DFT results

formula	space group	system	functional	work function [eV]
(10$\bar{1}$0)-oriented Ca$_6$AuSb$_2$ surface	P$\bar{6}$2m, no. 189	7.1 Å slab	HISS	2.9